Relaxed structures from a DFT study of interstitial Ru in MgZnSe2 (P-4m2)

They can include metastable forms and reference structures, such as a clean host or a free molecule. Learned potentials proposed many of the starting structures, and made any amorphous part.

A periodic cell (Mg12RuSe24Zn12, charge +2), relaxed in DD-RSH-CAM with forces of up to 0.12 eV/Å left:
49
Lattice="-4.0806 -8.1612 -5.8158 4.0806 -8.1612 5.8158 -8.1612 4.0806 5.8158" pbc="T T T"
Zn -6.096 -6.218 -2.916
Zn -2.032 -10.451 -2.711
Zn -2.02 -5.895 -2.729
Se -2.073 -8.176 -1.661
Se -5.939 -4.101 -1.651
Se -2.059 -12.418 -1.384
Se -6.174 -8.16 -1.442
Se -1.997 -3.914 -1.421
Mg -7.906 -4.095 -0.179
Mg -4.11 -8.192 -0.005
Mg -4.055 -4.068 0.044
Se -0.038 -10.208 1.421
Se 0.138 -14.458 1.518
Se -4.125 -10.209 1.539
Se -4.133 -6.142 1.483
Se -0.08 -6.105 1.457
Se -8.307 -5.983 1.506
Ru -10.212 -4.088 1.483
Se -8.294 -2.19 1.494
Se -4.096 -2.02 1.518
Se 0.126 -1.88 1.547
Zn 1.969 -6.156 2.825
Zn -2.04 -10.153 2.865
Zn -6.149 -6.062 2.906
Zn -2.101 -6.128 2.912
Zn -6.136 -2.102 2.909
Zn -2.07 -1.987 2.946
Zn -6.133 -10.17 2.987
Se 1.832 -8.17 4.227
Se -2.129 -8.166 4.323
Se -6.158 -8.109 4.299
Se -6.106 -4.078 4.333
Se -2.033 -4.061 4.272
Se -6.142 -0.054 4.305
Se -6.119 -12.239 4.558
Mg 3.828 -8.18 5.643
Mg -4.154 -8.171 5.839
Mg -8.175 -4.064 5.755
Mg -4.04 -4.072 5.828
Mg -8.122 -8.239 5.852
Mg -0.122 -8.132 5.851
Mg -0.071 -4.096 5.871
Mg -4.157 0.004 5.862
Mg -8.097 0.072 5.87
Se -4.039 -6.121 7.352
Se -0.012 -6.116 7.393
Se -4.077 -2.041 7.372
Zn -6.158 -6.086 8.616
Zn -2.037 -6.141 8.821

A periodic cell (Mg12RuSe24Zn12, charge +1, net moment 1 μB), relaxed in DD-RSH-CAM:
49
Lattice="-4.0806 -8.1612 -5.8158 4.0806 -8.1612 5.8158 -8.1612 4.0806 5.8158" pbc="T T T"
Zn -6.08 -6.238 -2.915
Zn -2.164 -10.397 -2.823
Se -2.087 -8.179 -1.63
Se -5.999 -4.123 -1.624
Se -6.176 -8.2 -1.453
Se -2.035 -4 -1.497
Se -2.078 -12.36 -1.433
Mg -7.937 -4.003 -0.083
Mg -4.108 -8.184 -0.015
Mg -4.068 -4.093 0.012
Mg -0.008 -4.114 0.014
Mg -8.198 -8.098 0.084
Se -0.034 -10.241 1.421
Se 0.09 -14.452 1.483
Se -4.128 -10.207 1.534
Se -0.069 -6.175 1.462
Se -4.139 -6.14 1.492
Se -8.276 -5.966 1.533
Ru -10.219 -4.086 1.493
Se -0.077 -2.074 1.515
Se -8.095 -1.997 1.478
Se -4.088 -2.043 1.5
Zn -2.04 -10.193 2.862
Zn -2.092 -6.137 2.897
Zn 1.974 -6.148 2.85
Zn -6.161 -6.029 2.925
Zn -6.084 -2.001 2.93
Zn -10.095 -1.875 2.943
Zn -6.121 -10.158 3.014
Zn -2.102 -2.074 2.955
Se 1.879 -8.178 4.241
Se -2.081 -8.175 4.289
Se -6.128 -8.082 4.324
Se -2.068 -4.114 4.329
Se -6.105 -4.027 4.336
Se -6.119 0.009 4.367
Se -6.113 -12.208 4.539
Mg 3.861 -8.273 5.712
Mg -8.196 -4.114 5.734
Mg -8.142 -8.261 5.821
Mg -4.082 -8.074 5.827
Mg -0.088 -8.143 5.845
Mg -0.058 -4.104 5.873
Mg -4.075 -4.032 5.869
Se -4.036 -6.066 7.384
Se -0.01 -6.129 7.393
Se -4.068 -1.997 7.394
Zn -6.164 -6.105 8.635
Zn -2.021 -6.093 8.849

A periodic cell (Mg12RuSe24Zn12, net moment 2 μB), relaxed in DD-RSH-CAM:
49
Lattice="-4.0806 -8.1612 -5.8158 4.0806 -8.1612 5.8158 -8.1612 4.0806 5.8158" pbc="T T T"
Zn -6.116 -6.165 -2.94
Zn -2.039 -10.281 -2.841
Zn -2.049 -6.046 -2.845
Se -6.045 -4.094 -1.577
Se -2.047 -12.292 -1.487
Se -6.129 -8.171 -1.501
Se -2.051 -8.163 -1.454
Se -2.028 -4.034 -1.499
Mg -8.033 -4.083 -0.069
Mg -4.1 -8.166 0.015
Mg -8.158 -8.147 0.019
Mg -4.069 -4.084 0.008
Se -0.017 -14.323 1.465
Se -4.1 -10.209 1.518
Se -0.005 -10.207 1.463
Se -8.133 -6.096 1.502
Se -4.079 -6.119 1.511
Se -0.01 -6.107 1.482
Ru -10.198 -4.082 1.532
Se -8.136 -2.068 1.494
Se -4.078 -2.041 1.503
Se -0.016 -2.016 1.481
Zn -2.033 -10.189 2.877
Zn -6.111 -6.103 2.92
Zn -2.037 -6.116 2.904
Zn -6.114 -2.049 2.905
Zn -2.035 -2.035 2.898
Zn -6.119 -10.21 2.952
Se 1.954 -8.165 4.243
Se -6.111 -8.151 4.316
Se -2.059 -8.163 4.294
Se -6.1 -4.073 4.324
Se -2.038 -4.076 4.306
Se -6.104 -0.009 4.316
Se -6.112 -12.249 4.364
Mg 3.965 -8.175 5.722
Mg -8.149 -8.187 5.809
Mg -4.08 -8.179 5.828
Mg -0.037 -8.164 5.816
Mg -8.149 -4.07 5.801
Mg -4.062 -4.079 5.827
Mg -0.016 -4.085 5.83
Mg -8.139 0.022 5.812
Se -4.062 -6.126 7.322
Se -0.018 -6.13 7.326
Se -4.06 -2.037 7.331
Zn -6.133 -6.121 8.664
Zn -6.131 -2.041 8.674
Zn -2.039 -6.118 8.759

A periodic cell (Mg12RuSe24Zn12, charge -1, net moment 1 μB), relaxed in DD-RSH-CAM with forces of up to 0.16 eV/Å left:
49
Lattice="-4.0806 -8.1612 -5.8158 4.0806 -8.1612 5.8158 -8.1612 4.0806 5.8158" pbc="T T T"
Zn -6.176 -6.239 -2.887
Zn -2.049 -5.902 -2.77
Se -2.12 -12.064 -1.641
Se -6.095 -4.161 -1.576
Se -6.17 -8.215 -1.434
Se -2.065 -7.99 -1.352
Se -2.065 -3.94 -1.369
Mg -0.174 -12.259 -0.119
Mg -0.113 -0.126 -0.055
Mg -8.105 -4.287 -0.042
Mg -4.113 -8.174 0.05
Mg -0.027 -8.17 0.067
Mg -4.157 -4.085 0.063
Mg 0.002 -4.062 0.105
Ru -10.129 -2.531 0.723
Se -0.245 -14.326 1.32
Se -7.79 -2.158 1.322
Se -4.108 -10.254 1.494
Se -0.05 -10.267 1.477
Se -0.01 -6.125 1.546
Se -8.188 -6.201 1.585
Se -4.119 -6.126 1.558
Se -4.047 -2.055 1.581
Se 0.025 -2.034 1.571
Zn -10.175 -4.663 2.101
Zn -6.16 -10.231 2.858
Zn -2.076 -10.228 2.9
Zn 1.958 -10.19 2.889
Zn -6.157 -6.159 2.947
Zn -2.05 -6.131 2.925
Zn 1.99 -6.012 3.038
Zn -6.039 -2.111 3.043
Zn -1.988 -2.077 2.951
Se -6.153 -12.262 4.264
Se -6.172 -8.236 4.335
Se -2.078 -8.183 4.299
Se 1.942 -8.17 4.264
Se -6.132 -4.15 4.398
Se -2.053 -4.118 4.363
Se -6.156 -0.032 4.363
Mg -4.125 -8.24 5.829
Mg -0.05 -8.209 5.833
Mg 0.081 -4.139 5.774
Mg -4.078 -4.141 5.876
Mg -4.134 -0.039 5.893
Se -4.137 -6.202 7.341
Se -0.063 -6.166 7.337
Se -4.157 -2.095 7.351
Zn -2.092 -6.193 8.719

A periodic cell (Mg12RuSe24Zn12, charge -2), relaxed in DD-RSH-CAM with forces of up to 0.13 eV/Å left:
49
Lattice="-4.0806 -8.1612 -5.8158 4.0806 -8.1612 5.8158 -8.1612 4.0806 5.8158" pbc="T T T"
Zn -6.126 -6.264 -2.928
Se -2.128 -12.059 -1.65
Se -6.144 -4.196 -1.597
Se -6.167 -8.217 -1.429
Se -2.057 -7.95 -1.298
Se -2.098 -3.93 -1.303
Mg -0.178 -12.249 -0.126
Mg -8.21 -4.27 -0.089
Mg -0.033 -0.064 -0.036
Mg -4.106 -8.175 0.06
Mg -0.031 -8.172 0.094
Mg -4.235 -4.059 0.079
Mg -0.017 -4.011 0.144
Se -7.619 -2.216 1.191
Se -0.227 -14.285 1.287
Se -4.115 -10.268 1.495
Se -0.039 -10.269 1.498
Se -8.188 -6.193 1.57
Se -4.12 -6.117 1.56
Se 0.003 -6.107 1.556
Se -4.053 -2.058 1.629
Se 0.053 -1.988 1.601
Zn -10.124 -4.522 2.118
Zn -6.17 -10.25 2.866
Zn -2.079 -10.25 2.908
Zn 1.971 -10.209 2.928
Zn -6.17 -6.158 2.928
Zn -2.045 -6.141 2.923
Zn -1.969 -2.079 2.945
Zn -10.142 -1.741 2.975
Zn 1.994 -6.029 3.062
Zn -6.11 -2.114 3.062
Se -6.196 -12.301 4.198
Se -6.197 -8.244 4.313
Se -2.11 -8.189 4.294
Se 1.965 -8.177 4.295
Se -6.138 -4.168 4.417
Se -2.044 -4.128 4.372
Se -6.18 -0.031 4.386
Mg -4.189 -8.319 5.847
Mg -0.068 -8.255 5.826
Mg 0.092 -4.166 5.784
Mg -4.077 -4.168 5.881
Mg -4.138 -0.034 5.898
Ru -5.982 -10.637 6.523
Se -4.157 -6.246 7.328
Se -0.058 -6.208 7.325
Se -4.169 -2.107 7.341
Zn -2.099 -6.223 8.692

A periodic cell (Mg12RuSe24Zn12, charge +4, net moment 2 μB), relaxed in DD-RSH-CAM:
49
Lattice="-4.0806 -8.1612 -5.8158 4.0806 -8.1612 5.8158 -8.1612 4.0806 5.8158" pbc="T T T"
Zn -2.039 -10.191 -2.859
Zn -6.517 -6.118 -2.662
Zn -1.99 -6.112 -2.464
Se -2.014 -12.263 -1.553
Se -6.098 -8.186 -1.563
Se -6.077 -4.062 -1.516
Se -2.009 -8.233 -1.402
Se -2.018 -4.003 -1.372
Mg -0.128 -12.121 0.022
Mg -4.102 -8.161 -0.013
Mg -8.11 -8.143 -0.038
Mg -8.053 -4.171 -0.003
Mg -0.132 -0.142 0.018
Mg -0.019 -8.171 0.129
Mg -4.075 -4.13 0.061
Mg 0.012 -4.09 0.109
Se -4.003 -10.23 1.413
Se -4.056 -6.177 1.537
Se -8.188 -6.143 1.512
Se 0.008 -6.125 1.545
Se -8.364 -2.001 1.52
Se -4.1 -2.033 1.473
Se 0.253 -14.289 1.556
Se 0.015 -10.221 1.58
Se 0.038 -2.044 1.562
Zn -6.138 -10.24 2.452
Zn -6.113 -5.745 2.636
Zn -2.057 -10.175 2.9
Zn -2.003 -6.106 2.929
Zn -2.046 -2.074 2.851
Zn 2.012 -10.212 2.978
Zn -5.717 -2.026 3.222
Se -6.134 -12.014 4.295
Se -6.151 -8.425 4.27
Se -2.026 -8.162 4.291
Se 2.045 -8.145 4.287
Se -2.067 -4.068 4.269
Se -6.141 0.057 4.349
Se -6.187 -4.09 4.359
Mg -0.002 -4.049 5.684
Ru -6.12 -10.203 5.832
Mg 0.016 -8.173 5.767
Mg -3.991 -8 5.759
Mg -4.064 -4.102 5.759
Se -0.002 -6.079 7.229
Se -4.177 -2.044 7.194
Se -4.148 -6.082 7.334
Zn -2.051 -6.489 8.398
Zn -6.12 -2.046 8.707

A periodic cell (Mg12RuSe24Zn12, charge +4), relaxed in DD-RSH-CAM:
49
Lattice="-4.0806 -8.1612 -5.8158 4.0806 -8.1612 5.8158 -8.1612 4.0806 5.8158" pbc="T T T"
Zn -2.057 -10.193 -2.879
Zn -6.52 -6.141 -2.656
Zn -2.001 -6.121 -2.6
Se -6.104 -8.204 -1.553
Se -2.077 -12.245 -1.548
Se -2.034 -8.208 -1.463
Se -6.037 -4.083 -1.542
Se -2.003 -4.037 -1.456
Mg -0.196 -12.077 0.022
Mg -8.087 -8.171 0.009
Mg -4.099 -8.166 -0.013
Mg -7.989 -4.216 0
Mg -4.03 -4.144 0.027
Mg -0.166 -0.172 0.017
Mg -0.051 -8.142 0.088
Mg -0.001 -4.103 0.07
Se 0.189 -14.284 1.434
Se -8.319 -2.008 1.389
Se -4.035 -10.212 1.468
Se -8.162 -6.164 1.547
Se -4.04 -6.173 1.527
Se 0.012 -6.116 1.529
Se 0.014 -2.078 1.549
Se -4.094 -2.049 1.455
Se -0.011 -10.173 1.563
Zn -6.13 -10.229 2.59
Zn -6.083 -5.719 2.637
Zn -2.059 -10.168 2.912
Zn -1.989 -6.097 2.922
Zn 2.025 -6.121 2.907
Zn -2.052 -2.086 2.856
Zn 1.994 -10.209 2.954
Zn -5.672 -2.031 3.239
Se 2.026 -8.156 4.274
Se -2.011 -8.145 4.284
Se -2.09 -4.07 4.28
Se -6.115 -12.081 4.416
Se -6.162 -8.342 4.384
Se -6.171 -4.081 4.375
Se -6.107 0.042 4.368
Mg -0.044 -4.025 5.718
Ru -6.129 -10.196 5.814
Mg 0.017 -8.173 5.767
Mg -3.966 -7.959 5.758
Mg -4.06 -4.083 5.805
Se 0.001 -6.082 7.235
Se -4.144 -2.047 7.281
Se -4.128 -6.067 7.365
Zn -2.037 -6.527 8.398
